DFT results

Calculations on a Cl atom (in Cl4Ta; bonded to Ta, and to Pt of the surface; one of 2 alike) of the adsorbed product of the step TaCl5 → TaCl4* + Cl* on bare Pt(111) surface (θ = 0.94 nm⁻²) with r2SCAN ΔSCF on r2SCAN+rVV10 geometries (remark: not checked against measurements; the program warned about the relaxation's electronic state; the product may have lower forms) yield a ΔEB(Cl 2p3/2) + Φ(adsorbate-free surface), relative to the average over 5 Cl bonded to Ta in gaseous TaCl5 of -2.27 eV, an initial-state part of the Cl 2p3/2 shift (relative to Cl bonded to Ta in gaseous TaCl5, a mean over 5 such atoms, after adding the adsorbate-free surface's work function) of 0.37 eV and a final-state (screening) part of the Cl 2p3/2 shift (relative to Cl bonded to Ta in gaseous TaCl5, a mean over 5 such atoms, after adding the adsorbate-free surface's work function) of -2.64 eV.
Calculations on P21/c HfO2 with 6.25% of the cations replaced by Mg, charge-balanced by O vacancies at 3.12% site concentration (coherent with the (001) plane of the polar phase at -2% biaxial strain, in its own most stable orientation, one SQS supercell (Hf30Mg2O62)) with r2SCAN+rVV10 (remark: not checked against measurements) yield a shortest pseudocubic lattice parameter of 4.923 Å, a length of the middle pseudocubic axis of 5.100 Å and a long-axis lattice parameter of the pseudocubic cell of 5.345 Å.
With rev-vdW-DF2, we obtain for PtCl2(CO)2 adsorbed on Si-terminated PtSi(011) (axes b < a < c) with 15.8 Si per nm² adsorbed beforehand (slab area 1.58 × 10⁻¹⁴ cm² per cell) (remark: the surface itself rearranges; an adsorbed state may be short-lived; the search may have missed a lower arrangement of the layer) a net adsorbate charge (Bader partitioning of the electron density) of -2.54 e, a ΔΦ_ads of 0.43 eV and an ω_max of the adsorbate (harmonic) of 1746 1/cm.
Calculations on Sn_Mo with adjacent adsorbed H in monolayer 2H-MoS2 without substrate with HSE06 (remark: a lower bound, as the guest's own compounds aren't counted; not checked against measurements) yield an E_form (neutral), Mo-rich, μ_Sn set by α-Sn, μ_H set by H2 gas of 5.63 eV and an E_form (neutral), S-rich, μ_Sn set by α-Sn, μ_H set by H2 gas of 2.71 eV.
With harmonic transition-state theory on r2SCAN+rVV10//rev-vdW-DF2, we obtain for dissociation of adsorbed Al(CH3)I into adsorbed AlI and CH3 on the Al-terminated (110) surface of D0₂₃ ZrAl3 (remark: the same calculation in rev-vdW-DF2 missed its lab check on barriers) a log₁₀ of the forward rate constant kf (s⁻¹) at 200 °C of 8.2, a log₁₀ of the forward rate constant kf (s⁻¹) at 300 °C of 8.9, a log₁₀ of the forward rate constant kf (s⁻¹) at 400 °C of 9.4 and a log10 of the backward rate constant in site⁻¹ s⁻¹ at 300 °C and unit coverages of 11.7.
With r²SCAN, we obtain for Bi on Ga's site in Ga7AlAs8 in F-43m (an ordered alloy, on the 4a site with 4 As neighbours at a mean 2.46 Å) a Bader charge of the Bi atom in charge state +2 of 0.60 e, a Bader charge of the Bi atom in charge state +1 of 0.64 e and a Bader charge of the Bi atom in charge state 0 of 0.68 e.
Calculations on the band of the symmetric Si-C stretch of CH3 bonded to Si (one mode per cell) at the reacting site after the step SiMe2(NMe2)2 → SiMe2(NMe2)* + NMe2* on clean monoclinic HfO2(-111) surface (computational cell 1.3 nm² in area) with PBEsol (remark: not checked against measurements; the product may have lower forms) yield a per-cell infrared absorption intensity for light polarized normal to the surface of 1.0 km/mol.
With r²SCAN, we obtain for Si2N2O in Cmc2_1, No. 36 (Si2N2O-type (a > b > c), shear in the [001] direction on the (100) plane, remaining stresses relaxed to zero) (remark: this method missed its lab check) an ideal shear strength (first maximum of the true stress) of 19.2 GPa and a normalized ideal shear strength τ_max/G of 0.298.
With PBEsol, we obtain for the Sb_n cluster (n = 4) on silylated α-cristobalite SiO2(101) (OSiMe3 coverage 2.4 nm⁻², OH coverage 2.4 nm⁻²) (lowest-energy structure found, unreacted with the surface) (remark: the same calculation in r2SCAN+rVV10 missed its lab check; may include a change of the surface itself; includes a change of depth between the clusters) a dissociation energy into adsorbed 2-atom and 2-atom clusters of 3.43 eV.
With DD-RSH-CAM, we obtain for Ta on In's site in InAlP2 in P-4m2 (remark: spin-orbit coupling matters here, and is left out; less sure for a partly filled d or f shell; a charge may not be stable) an ε(0/−) − Ev of 2.32 eV and an Ec − ε(0/−) of 0.06 eV.
Calculations on a substitutional K impurity at the Mo site (KMo) in Mo3Si in Pm-3n, No. 223 (rich limits from the elemental reference phases or the onset of spontaneous vacancy formation, neglecting secondary compound phases) with PBEsol on r2SCAN geometries (remark: not checked against measurements) yield a defect formation energy of dissolved K, Mo-rich chemical potentials, bulk K reference of 6.32 eV and a defect formation energy of dissolved K, Si-rich chemical potentials, bulk K reference of 5.83 eV.
Calculations on an O atom (bonded to 1 N at 1.45 Å, 1 Ga at 1.97 Å and 1 In at 2.13 Å; bonded to the added N; 1.6 Å into the amorphous InGaZnO4 from the interface) at an O vacancy with added N (charge +1; 2.2 Å into the amorphous InGaZnO4 from the interface) in a stack of bilayer model 2 of a-SiO2 on top of a-InGaZnO4 with HSE06 (remark: one small model of the interface; includes a wider rearrangement of the stack; atoms move off their sites) yield an IAO partial charge on O in the ground state of -0.54 e.
With HSE06, we obtain for a complex of a substitutional Al impurity and interstitial Cr (Al_Si–Cr_i) in diamond cubic Si in Fd-3m, No. 227 (lowest formation energy configuration for each q) a ΔEf (q = 0) at a hydrostatic volume change ΔV/V0 = -1.5% of 119 meV, a ΔEf (q = 0) at a hydrostatic volume change ΔV/V0 = +1.5% of -116 meV, a ΔEf at -2% biaxial strain in the (001) plane, lowest-energy defect orientation, q = 0 of 193 meV, a ΔEf at +2% biaxial strain in the (001) plane, lowest-energy defect orientation, q = 0 of -200 meV, a ΔE_form (-1% strain, uniaxial stress ∥ [110], q = 0, most stable orientation) of 38 meV and a ΔE_form (+1% strain, uniaxial stress ∥ [110], q = 0, most stable orientation) of -53 meV.
Calculations on the reaction O-H* + Sn(NMe2)4 → O-Sn(NMe2)3* + HNMe2 (first ligand exchange) on Ge(100)-(2×1), with one OH and one H on each dimer, and every OH on the same side of the row (1.28 nm² cell) with RPBE//r2SCAN+rVV10 (remark: r2SCAN+rVV10 missed its lab check on barriers) yield a transition-state energy relative to the adsorbed state of 0.22 eV, an ETS relative to separated reactants of 0.77 eV, a reverse activation energy from the adsorbed products of 0.28 eV and an overall activation energy, largest rise from any state to a later one, with desorption included of 0.77 eV.
With r2SCAN+rVV10, we obtain for the reaction C=C + NH3 → C(NH2)-CH of one molecule with one C=C bond in hydrogenated amorphous carbon (a-C:H) with 36% H (modelled as C96H54) (at one 1.35 Å bond picked for a low transition state and for a low product, with the attacked C bonded to 1 H and 2 C, and the double bond's other C to 1 H and 2 C at angles of 118° and 126° to the bond, at the transition state) (remark: the glass is a bond-switching model) a partial charge of the attacked carbon from Bader analysis of 0.26 e, a Bader atomic charge of the other C in the double bond of -0.29 e, a Bader charge on the N atom of the molecule of -1.16 e and an atoms-in-molecules (AIM) net charge of the transferred hydrogen of 0.43 e.
Calculations on an ordered monolayer of the alkyne C20H38 (R-C≡CH → RCC* + ½ H2, R = octadecyl) on clean tantalum (110) surface (3.72 × 10¹⁴ molecules/cm², 2 per cell) with optB88-vdW on rev-vdW-DF2 geometries (remark: not checked against measurements; noisy by about 0.05 eV) yield a work function of the bare surface of 4.99 eV.
Calculations on CH3CH2O adsorbed on CH2CHCH2-precovered Ir(111) with 2.9 CH2CHCH2 per nm² (slab area 1.03 × 10⁻¹⁴ cm² per cell) with rev-vdW-DF2 (remark: this method missed its lab check on clean surfaces; the layer rearranges into a higher form than its reference, and a lower one may exist) yield an E_form (ref. CH4(g), H2O(g), H2(g)) of 1.57 eV and an E_ads − E_ads(clean surface), positive if weaker of 0.09 eV.
With HSE06, we obtain for titanium substituting for hafnium near the interface of amorphous HfO2 on amorphous InGaZn4O7 (interface 1, depth 0.7 Å into a-HfO2, 5 oxygen neighbors) (remark: one site in one model) a net spin magnetic moment in charge state 0 of 0.00 Bohr magnetons, a nearest-neighbor distance of the Ti atom, to O, charge state 0 of 1.781 Å and an IAO partial charge on Ti (charge state 0) of 1.49 e.
With r2SCAN+rVV10, we obtain for the reaction Ti-O + NH3 → Ti-NH2 + H-O of one molecule with one Ti-O bond in amorphous TiSi2O6 (at one 1.79 Å bond picked as typical, with the attacked Ti bonded to 5 O, and the leaving O to 2 Ti at an angle of 120° to the bond) (remark: a learned potential made the glass; the attacked bond doesn't fully break; a higher saddle may lie on the way) a ZPE of the transition state minus that of the free gas and the empty glass of 0.01 eV.
Calculations on single Sc atom on free-standing monolayer 1H-WSe2 with a V_WSe6 vacancy complex (one W and its six Se neighbours missing) with RPBE on r2SCAN+rVV10 geometries (remark: the same calculation in r2SCAN+rVV10 missed its lab check; the empty opening is metastable) yield a −ΔE_ads at the most stable site, relative to the free atom of 6.50 eV, an energy of the transition state for crossing the sheet, with the free atom as zero of -5.99 eV, an energy at the most stable site relative to an adatom on the pristine sheet of -5.59 eV and an energy at the top of the pass-through path measured from the adatom state on the pristine monolayer of -5.09 eV.
Calculations on an In atom (neighbours O at 2.05, 2.08, 2.12, 2.17 and 2.18 Å; nearest metal In at 3.25 Å; 2.64 Å from the defect) at an O vacancy (charge +2; the missing O was bonded to 4 In; nearest metals In at 2.5 Å, In at 2.6 Å, In at 2.7 Å, In at 2.8 Å and Ga at 2.9 Å) in a-In-Ga-O (cation ratio In:Ga = 3:1) with r2SCAN ΔSCF (remark: not checked against measurements; a learned potential made the glass; without the cell's charged background, about 0.2 eV higher per unit of positive charge) yield an In 3d core-level binding energy shift relative to the In average in the defect-free film of 0.18 eV.
Calculations on the band of the bend of OH bonded to two Zr (mixed with the antisymmetric Zr-O stretch of OH bonded to two Zr; the 4th highest in wavenumber of 4 such; one mode per cell) at the reacting site after the step O-H* + HfCl4 → O-HfCl3* + HCl on hydroxylated m-ZrO2(001) (7.5 μ-OH per nm²) (computational cell 1.1 nm² in area) with rev-vdW-DF2 (remark: such values missed their lab check in r2SCAN+rVV10; the product may have lower forms; less sure, as it couples to atoms that were held) yield an ω_harm of 409 1/cm.
Calculations on a shorted FeCAP made of (001)-oriented Pca21 Hf0.5Zr0.5O2 and Mo(110) electrodes (8 cation planes thick, ordered alloy, bcc Mo strained to fit the film, single domain, polarization counted from cubic fluorite, with Si in place of all the outermost cations at its top interface, polarized away from the top interface) with PBEsol on r2SCAN+rVV10 geometries (remark: not checked against measurements) yield an out-of-plane electric field Ez inside the film (negative if antiparallel to P) of -1.5 MV/cm.
With LAK on r2SCAN geometries, we obtain for an O atom (bonded to 1 In and 2 Zn; 3.52 Å from the defect) at an O vacancy holding two H (charge 0; as two H on metals; the missing O was bonded to 2 In, 1 Ga and 1 Zn; nearest metals In at 2.0 Å, Ga at 2.3 Å, Zn at 2.6 Å, In at 2.6 Å and Zn at 3.5 Å) in amorphous InGaZnO4 of low density (4.75 g/cm³) (remark: such values missed their lab check; a learned potential made the glass; includes a lasting rearrangement of the glass) a ¹⁷O quadrupole coupling constant (C_Q) of 5.60 MHz.
With ωB97X-D3(BJ), we obtain for the gas-phase formation of AlH2(C2H5) and SiH3CH2CH3 from AlH(C2H5)2 and SiH4 via ligand exchange a length of the reacting Al–C bond in the first reactant of 1.96 Å, a MBO(Al–C) for the reacting bond in the first reactant of 1.03, a net charge on the Al atom in reactant 1 by Hirshfeld partitioning of 0.54 e, a bond distance d(Si–H) (reactant 2, reacting bond) of 1.48 Å, a MBO of the reacting Si–H bond in reactant 2 of 0.96 and a Hirshfeld charge of the silicon atom in the second reactant of 0.29 e.
Calculations on an N atom (bonded to 2 C and Si, and to Si of the surface) of intact adsorbed SiH3(NEt2) on bare NiSi(010), in the setting Pnma, whose b is the shortest axis (coverage 0.89 per nm²) with RPBE ΔSCF on r2SCAN+rVV10 geometries (remark: its lab check passed, but had no case like this; the thin slab distorts; the surface is metastable, as it has a lower form) yield a N 1s BE (vs. EF, one-point calibration to experiment) of 399.83 eV.
With PBE0-D3(BJ)//ωB97X-D3(BJ), we obtain for the gas-phase dissociative electron attachment e⁻ + ZrPh(OMe)3 → ZrPh(OMe)2 + OCH3⁻ (remark: not checked against measurements) a 0 K thermochemical threshold energy of 3.49 eV.
Calculations on a complex of interstitial N and a Si monovacancy (N_i–V_Si) in HfSi2 in Cmcm, No. 63 (vacancy on the 4c Si site whose nearest neighbor is Si at 2.58 Å, in a hole beside the vacant site) with PBEsol + defect scattering theory (remark: not checked against measurements) yield a direction-averaged residual resistivity per atomic percent in the dilute limit of 69.6 μΩ cm per at.%.
Calculations on AlMe2(OiPr) adsorbed on bare In0.5Ga0.5As(110) (associative (non-dissociative) adsorption at 0.51 nm⁻²) with r2SCAN+rVV10 (remark: the alloy is an ordered stand-in) yield a slab deformation energy of 0.50 eV, an energy cost of distorting the adsorbate from its free geometry to its adsorbed geometry of 1.06 eV, an interaction energy (E_int) of the distorted fragments, adsorbate and surface of -3.42 eV and an Ec^nl contribution to E_ads of -0.50 eV.
Calculations on an H atom (neighbours In at 1.80 Å (which has 4 O), In at 1.93 Å (5 O); nearest O at 2.66 and 2.67 Å) at an O vacancy holding two H (charge 0; as two H on metals; the missing O was bonded to 3 In; nearest metals In at 1.9 Å, In at 2.1 Å, In at 2.3 Å, In at 3.1 Å and Ga at 3.4 Å) in amorphous In-Ga-Zn-O (In:Ga:Zn = 2:1:1) with r²SCAN (remark: such values missed their lab check, which had only other elements; a learned potential made the glass) yield a NQCC C_Q for ²H of 0.067 MHz and an asymmetry parameter of the nuclear quadrupole interaction of 0.21.
With r²SCAN, we obtain for an O atom (bonded to 3 In; 2.69 Å from the defect) at an O vacancy with one H 2.6 Å away (charge -1; as H on metal; the missing O was bonded to 4 In; the metals nearest to the vacant site are In at 1.8 Å, In at 2.1 Å, In at 2.3 Å, In at 3.0 Å and In at 3.9 Å) in a-In2O3 (remark: such values missed their lab check; a learned potential made the glass; it may ionize in a larger cell; metals trap two of the electrons, and in HSE06 such forms are almost never as stable as charge +1) a ¹⁷O quadrupole coupling constant (C_Q) of 3.67 MHz and an asymmetry parameter of the nuclear quadrupole interaction of 0.70.
Calculations on the transition state for the gas-phase protolysis reaction Ta(CH3)3(OH)Cl + H2O → Ta(CH3)3(OH)2 + HCl (reaction path with 2S+1 = 1) with ωB97X-D3(BJ) yield a length of the Ta-Cl bond being cleaved of 3.03 Å, a Mayer bond order of the scissile tantalum–chlorine bond of 0.32, a length of the H-O bond being cleaved of 1.23 Å, a Mayer bond order of the scissile hydrogen–oxygen bond of 0.38, an incipient Ta–O bond distance of 2.06 Å and a Ta–O Mayer bond order (forming bond) of 0.72.